Q: What does PBE+D3(BJ) give for a two-dimensional crystal of CdSiS₃ (space group P3m1, trigonal) (2L) (remark: doubtful)?
A: The work function is 4.9 eV.

Q: What does PBEsol give for the (110) surface of FeNiP4 (space group P2/m) (7.5 Å film) (remark: doubtful)?
A: The work function is 5.2 eV.

Q: What does LDA give for a film, in (110) orientation, of RuTi (thickness ~9 Å, Ni replacing the outermost Ru atoms)?
A: The work function is 4.3 eV.

Q: What does LDA give for the (001) surface of Sr2CuO4 (space group I4/mmm) (12.1 Å film)?
A: The work function is 4.1 eV.

Q: What does r2SCAN give for ordered Hf₀.₅Zr₀.₅N(010) surface (space group C2/m, monoclinic) (4.8 Å thick)?
A: The work function is 3.8 eV.

Task: estimate the PBE result for the (112̄0) facet of copper chromium disulfide (CuCrS₂) (space group R3m, rhombohedral) (3.5 Å thick).
Answer: work function 4.7 eV

Task: estimate the PBEsol result for Fe₂CoNi(001) surface (space group Cmcm, orthorhombic) (8.2 Å thick).
Answer: work function 4.8 eV

Task: estimate the PBEsol result for CaHfIrZn(110) surface (space group F4̄3m, cubic) (9.4 Å thick).
Answer: work function 3.2 eV

Task: estimate the PBEsol result for MoPt2-type VNi₂(001) surface (15.0 Å thick).
Answer: work function 5.0 eV

Q: What does PBE give for the (111) surface of Ni3Ga (space group Pm-3m) (4.1 Å film)?
A: The work function is 4.9 eV.

Q: What does PBE give for the (100) surface of RuNbO4 (space group Cmmm) (6.5 Å film)?
A: The work function is 5.2 eV.

Task: estimate the r2SCAN result for fluorite-type platinum dialuminide(110) surface (space group Fm3̄m, cubic) (12.5 Å thick).
Answer: work function 4.6 eV